r2SCAN+rVV10 run on SbOF [P4/nmm] finished: density ρ = 6.40 g/cm³, formation energy with respect to competing phases = 103 meV/atom, atomisation energy per atom = 4.02 eV per atom
DFT-PBEsol run on PdAs2 [Pnnm] finished: electron-phonon resistivity at 300 K along the direction of highest conductivity = 18.16 micro-ohm cm, maximum-to-minimum directional resistivity ratio = 1.19, electron-phonon resistivity at 77 K in the Ziman approximation = 2.97 micro-ohm cm, temperature coefficient of the phonon-limited resistivity at 300 K = 0.365 % per K, Drude transport lifetime τ_tr at T = 300 K = 19.7 fs, unscreened plasma energy ħω_p calculated with the PBEsol functional = 3.58 eV